We ran rev-vdW-DF2//r²SCAN+rVV10 on the etch step (*O)2GeF2 + HF(g) + H2O(g) → (*O)GeF3 + *OH + H2O(g) (HF breaking the Ge-O back bond, with H2O as the proton's relay; once the site has reacted with 1 HF; Ge in place of the reacting Si atom) on α-cristobalite SiO2(101) surface with 4.9 single silanols/nm² (A_cell = 1.63 nm²) (remark: r2SCAN+rVV10 missed its lab check on barriers; the saddle may be that of another motion) and found that its activation barrier (from the adsorbed state) is 0.91 eV, its transition-state energy (relative to the separated reactants) is -0.53 eV, its reverse barrier (from an intermediate) is 0.50 eV and its overall barrier (largest rise from any state to a later one, desorption included) is 1.14 eV.